DFT results

1. orthorhombic Si$_{2}$CGe [Pmm2, No. 25]: DFT (PBEsol) average volume per atom 15.6 Å³ per atom